Computed values

We ran r2SCAN+rVV10 on ScBiS₂ in #15 and found that its reflectance (450 nm) is 30 %, its reflectance (550 nm) is 42 %, its reflectance (633 nm) is 35 % and its reflectance (650 nm) is 33 %.